Calculated properties

AlB3P4 (Pmm2) | rev-vdW-DF2 | volume 17.3 Å³ per atom
TiSiO4 (P2), -1.5% uniaxial strain along [001] | DFT (PBEsol) | volume 15.7 Å³ per atom
Cs2InGaSe4 (I-42m) | DFT (PBEsol) | volume 31.3 Å³ per atom
Li8HfO6 (R-3), +3% biaxial strain in the (0001) plane | MACE-MPA-0+D3(BJ) (machine-learned potential) | volume 9.1 Å³ per atom
SrNi2Ge2 (I4/mmm), under 9 GPa | AM05 | volume 16.0 Å³ per atom
GeSi5 (C2/m), -0.5% uniaxial strain parallel to [001] | Tersoff (force field) | volume 20.4 Å³ per atom
GaAl2P3 (P3m1) | r2SCAN+D3(BJ)-ATM | volume 20.3 Å³ per atom
RbLiGe2Cl6 (P4/mmm), under 3 GPa | PW91 | volume 26.3 Å³ per atom